DFT results

a shorted capacitor of monoclinic (P21/c) HfO2 (001) between RuAl(110) electrodes, 8 cation planes thick, clamped to the polar phase's lattice, twofold axis a along the polar phase's long axis, CsCl-type RuAl strained to fit the film, abrupt single-domain model
functional: RPBE on r²SCAN+rVV10 geometries
remark: not checked against measurements
energy relative to the same capacitor with a polar film: -93 meV per formula unit
part of the energy relative to the polar capacitor that comes from the two interfaces and the field: -0.16 J/m²